DFT results

| Crystal | Symmetry | Case | Method | Result |
|---|---|---|---|---|
| Sc2PBr3 | P4/mmm, tetragonal | - | BLYP | elastic constant C33 145.4 GPa; elastic constant C44 16.52 GPa; Poisson's ratio (Hill average) 0.259; longitudinal speed of sound in a polycrystal 4.910 km/s; transverse speed of sound in a polycrystal 2.802 km/s; elastic Debye temperature 310.1 K |
| GaAl2PAs2 | P3m1 | - | GW (G0W0 from PBE) | calculated band gap 1.8 eV |
| NaAgIn2S4 | C2/m | at 2 GPa | DFT-PBEsol | lattice constant a 14.48 Å; lattice constant b 3.725 Å; lattice constant c 6.407 Å; density 5.198 g/cm³; mean distance to the nearest neighbour 2.640 Å; shortest distance from Na to its first shell of neighbours 2.782 Å |
| Ga5AlN6 | P3m1 | - | HSE06@PBE | calculated band gap 3.2 eV |